Crystal & Symmetry & Case & Functional & Remark & Result \\
\hline
monolayer WS₂ & - & one impact of a neutral 15 eV Ar atom, incident along the normal, on a line that passes 0.49 Å from S at the top and 1.42 Å from W 1.6 Å below the top, slab at 0 K, depths below the host's highest atom, negative above it & r²SCAN molecular dynamics & one trajectory, not a mean & depth of the projectile (at 1.3 fs) -3.69 Å; depth of the projectile (at 8.9 fs) -3.04 Å; depth of the projectile (at 16.7 fs) -2.39 Å; depth of the projectile (at 25.1 fs) -1.75 Å; depth of the projectile (at 29.3 fs) -1.51 Å; depth of the projectile (at 42.4 fs) -1.15 Å \\
beta-gallium oxide & No. 12 & Hf–Mg defect pair (Hf(Ga)–Mg(Ga)), charge +1, spin 1/2, on the Ga site with 6 O at a mean 2.00 Å and the Ga site with 6 O at a mean 2.00 Å, about C1 symmetry & PBEsol on HSE06 geometries & - & net spin on all the Ga atoms -0.01 electrons; net spin on all the Hf atoms 0.00 electrons; net spin on all the Mg atoms 0.00 electrons; net spin on all the O atoms 1.02 electrons \\
pristine NiAl(110) & - & surface Ni atom (bonded to 6 Al and 4 Ni, and to C of the adsorbate; level with the adsorbate-free surface's top heavy atom) beside adsorbed MgCp2 (with a ligand detached from its metal), coverage 1.08 per nm² & r²SCAN+rVV10 & partly dissociated, with a bond stretched by over 18% & shortest bond length Ni-Al 2.47 Å; longest bond length Ni-Al 2.53 Å; shortest bond length Ni-Ni 2.84 Å; longest bond length Ni-Ni 2.95 Å; bond length Ni-C (to the adsorbate) 2.13 Å \\
amorphous Ga-Zn oxide (Ga:Zn = 2:1) & - & O atom (bonded to 2 Ga and 1 Zn; 2.69 Å from the defect) at an O vacancy (charge 0; the missing O was bonded to 3 Ga; nearest metals Ga at 1.3 Å, Ga at 1.8 Å, Ga at 2.9 Å, Zn at 3.4 Å and Ga at 3.5 Å) & LAK on r²SCAN geometries & such values missed their lab check; a learned potential made the glass; includes a lasting rearrangement of the glass; the sign means little, as η is near 1 & quadrupole coupling C_Q of ¹⁷O -4.72 MHz \\
CH₃CH₂I* dissociation to C₂H₅* + I* on F/Ir(111) with 11.6 F atoms/nm² & - & 1.03 nm² cell & r²SCAN+rVV10//rev-vdW-DF2 & not checked against measurements & reaction energy (each species adsorbed separately) -1.44 eV \\
α-cristobalite SiO₂ (101) with 4.9 Q3 silanols/nm², after 2.5 HF/nm² was added & - & one impact of a neutral 25 eV Ar atom, incident along the normal, aimed at a point 0.1 Å from the highest Si atom, on a line that passes 0.65 Å from F 0.4 Å above the top and 0.10 Å from Si 1.1 Å below the top, slab at 0 K, at the moment of the greatest force on the projectile & r²SCAN molecular dynamics & one trajectory, not a mean & force on the projectile 26.5 eV/Å; distance from the projectile to the nearest F atom 1.61 Å; depth of the projectile (below the host's highest atom, negative above it) -1.54 Å \\
(111) surface of germanium with every outermost atom terminated by a single hydrogen atom & - & etch step (*Ge)SiH2F + HF(g) + H2O(g) → *GeH + H2O(g) + SiH2F2(g) (HF breaking the last Si-Ge back bond, with H2O as the proton's relay), 1.25 nm² cell & rev-vdW-DF2//r²SCAN+rVV10 & r2SCAN+rVV10 missed its lab check on barriers & activation barrier (from the adsorbed state) 0.63 eV; transition-state energy (relative to the separated reactants) -0.08 eV; reverse barrier (from the adsorbed products) 1.33 eV \\
amorphous In-Zn oxide (In:Zn = 1:5) & - & 12 In atoms, defect-free, quenched sample 3 & LAK on r²SCAN geometries & such values missed their lab check, which had only other elements; a learned potential made the glass & mean size of the quadrupole coupling C_Q of ¹¹⁵In (over all) 185 MHz; mean size of the quadrupole coupling C_Q of ¹¹⁵In (over the 6 bonded to 5 O) 204 MHz; mean size of the quadrupole coupling C_Q of ¹¹⁵In (over the 6 bonded to 6 O) 166 MHz \\
orthorhombic NiSi (nickel monosilicide) & No. 62 & Cd in an interstitial position & PBEsol on r²SCAN geometries & not checked against measurements; it pushes an atom of Ni off its site & solution energy (against bulk Cd) 3.47 eV \\
hexagonal BN (boron nitride) & No. 186 & wurtzite structure, in tension along [10-10], other stresses relaxed & PBEsol & - & true tensile stress (at 1% tensile strain) 9.03 GPa; true tensile stress (at 2.5% tensile strain) 21.8 GPa; true tensile stress (at 5% tensile strain) 40.7 GPa; true tensile stress (at 7.5% tensile strain) 56.4 GPa; true tensile stress (at 10% tensile strain) 67.8 GPa; true tensile stress (at 12.5% tensile strain) 72.0 GPa \\
amorphous In-Ga-Zn oxide (In:Ga:Zn = 1:1:2) & - & O atom (neighbours Zn at 2.02 Å (which has 4 O), Zn at 2.05 Å (4 O), Zn at 2.07 Å (5 O), In at 2.11 Å (5 O); 2.41 Å from the defect) at an O vacancy with one H 4.0 Å away (charge 0; as H on metal; the missing O was bonded to 2 In and 2 Zn; the metals nearest to the vacant site are Ga at 1.8 Å, In at 2.0 Å, Zn at 2.1 Å, Zn at 2.8 Å and Zn at 3.3 Å) & LAK on r²SCAN geometries & a learned potential made the glass; this form is never the stable one in HSE06 & net s spin on the atom (in its PAW sphere) 0.003 electrons; net p spin on the atom (in its PAW sphere) 0.050 electrons \\
initially bare diamond(100), with symmetric dimers (2×1), after adsorbing 7.9 HF per nm² & - & 1.01 nm² cell & r²SCAN+rVV10 & from a provisional projection; r2SCAN+rVV10's magnetism here may be an artefact & mean ICOHP of the intact back bonds to C before the modification (surface C bonded to 1 F of the added atoms) -12.84 eV; mean ICOHP of the intact back bonds to C after the modification (surface C bonded to 1 F of the added atoms) -10.33 eV \\
the reaction Ni(CH2CHCH2)2* → Ni(CH2CHCH2)* + CH2CHCH2* on Ni-terminated δ-Ni2Si(100) (axes b < a < c) precovered with 7.6 H per nm² & - & 1.05 nm² cell & rev-vdW-DF2 & - & Ni-C distance in the transition state (breaking bond) 2.35 Å; magnitude of the transition state's imaginary frequency (rigid slab) 123 cm-1; net Bader charge on the adsorbate in the transition state -0.18 e; zero-point correction to the forward barrier -0.02 eV \\
reaction Ru(Me-amd)2(CO)2* + H* → Ru(Me-amd)(CO)2* + HMe-amd* on Ru(0001) precovered with 5.0 H per nm² & - & 1.59 nm² cell, HMe-amd: N,N'-dimethylacetamidine, Me-amd: N,N'-dimethylacetamidinate & rev-vdW-DF2 & the barrier may be far too high, as the path may not begin at the reactant's lowest pose; the saddle has no imaginary mode on a rigid slab; the search may have missed a lower arrangement of the layer; the barrier may be too low, as DFT didn't follow the whole path; DFT didn't follow the whole path & zero-point correction to the forward barrier -0.04 eV \\
V_Ga near the Al₂O₃/In₀.₅Ga₀.₅As(110) interface & - & 1.0 Å into the In0.5Ga0.5As from interface 1, the upper (110) face of In0.5Ga0.5As against Al2O3, at a site bonded to 3 As + 1 O & TASK & one site in one model; a metastable level in HSE06; includes a wider rearrangement of the stack; the carrier is trapped on other atoms nearby; the same calculation in HSE06 missed its lab check & transition level above valence band of In0.5Ga0.5As (-2/-3) 0.68 eV \\
reaction ScCp3(g) + 9/2 SiH2I2(g) → ScSi(s) + 7/2 SiI2(g) + 15/2 C2H2(g) + 9/2 H2(g) + 2 I(g) & - & - & r²SCAN+rVV10//rev-vdW-DF2 & this method missed its lab check, putting depositions too far uphill & electronic reaction energy 27.36 eV; reaction free energy with each gas at 1 bar (200 °C) 17.90 eV; reaction free energy with each gas at 1 bar (300 °C) 16.14 eV; reaction free energy with each gas at 1 bar (400 °C) 14.35 eV \\
reaction of RhCl(CO)₂ with HBr to form RhBr(CO)₂ and HCl in the gas phase & - & - & PBE0-D3(BJ)//ωB97X-D3(BJ) & the same calculation in ωB97M-V missed its lab check on transition metals' reaction enthalpies & reaction enthalpy at 298 K -19.1 kJ/mol \\
uncoated beta-Mo₂N(001) & - & ordered monolayer of the carboxylic acid C19H38O2 (R-COOH → RCOO* + ½ H2, R = octadecyl) & optB88-vdW on rev-vdW-DF2 geometries & this kind of calculation missed its lab check; r2SCAN+rVV10's magnetism here may be an artefact & packing density with the lowest energy per molecule (out of 3.69 and 5.54) 5.54 molecules/nm² \\
CuPd & Pm-3m & (111) surface, 15.5 Å slab, relaxed in the 1×1 cell, cut between atomic planes 0.86 Å apart, with Cu outermost on one side and Pd on the other, on the side cut with Cu outermost, for the Cu atom 1.38 Å below the outermost atom & r2SCAN & - & outward displacement from the bulk site 0.16 Å; lateral displacement from the bulk site 0.00 Å; Bader charge 0.21 e; shortest Cu-Pd distance 2.521 Å \\
substitutional defect Sb_Se in an unsupported 1T-SnSe₂ sheet one monolayer thick & - & - & rev-vdW-DF2 & such values missed their lab check & transition level above valence band (+1/-1) 0.93 eV; transition level below conduction band (+1/-1) -0.22 eV; transition level relative to the vacuum level (+1/-1) -5.24 eV \\
wurtzite Zn0.67Mg0.33O with Ce on 2.08% of the cation sites and compensating vacancies on 2.08% of the cation sites & - & stress-free, one quasi-random Zn30Mg16CeO48 cell, uniform polarization reversal through the layered hexagonal structure & PBEsol & not checked against measurements; probably an upper bound & switching barrier 61.0 meV per formula unit \\
F-terminated amorphous Al₂O₃ (7.2 F nm⁻²) & - & Cl atom (bonded to Al of the surface) of reacted SiHCl3 (split into Cl2HSi (on O) and Cl (on Al)), coverage 0.90 per nm² & r²SCAN+rVV10 & one small patch, and a learned potential made the glass; the surface is metastable, as it has a lower form; other products may be lower & bond length Cl-Al (to the surface) 2.09 Å; height above the adsorbate-free surface's top heavy atom 1.1 Å \\
the first transition state in the aqueous cleavage of the Si-Si bond of SiH2-Si on an edge of a ten-atom cage cut from silicon and capped with H, as on a (100) face (a cluster model of silicon) by HF2⁻ with NH4⁺ & - & 3 further explicit waters, etchant at 1 mol/L, its parts already together, associative path; at this point: Si-F forms and 2 H transfers & ωB97M-V/SMD//B3LYP-D4 & - & Si-Si Wiberg bond order (bond to the leaving group) 0.85; intrinsic atomic orbital charge on the central Si 0.44 e; intrinsic atomic orbital charge on the leaving Si -0.06 e; Si-F Wiberg bond order (forming bond) 0.19 \\
Y/Sb co-substituted anatase TiO₂ with 1 Y and 1 Sb on the Ti sublattice per 16 f.u. & - & lowest arrangement found, stress-free, space group C2, the ideal anatase cell's axes a ≤ b, single domain at 0 K and fixed strain & PBEsol & the same calculation in r2SCAN+rVV10 missed its lab check; seems to include a switch that may be irreversible; the cell is polar, so this may be a frozen ferroelectric's response & permittivity between fields of ±1 MV/cm (along b) 82.2; polarization induced by 1 MV/cm (along b, in the stiffer sense) 4.87 μC/cm²; energy density stored at 1 MV/cm (along b, in the stiffer sense) 2.41 J/cm³; polarization induced by 1 MV/cm (along b, in the softer sense) 9.50 μC/cm²; energy density stored at 1 MV/cm (along b, in the softer sense) 2.88 J/cm³ \\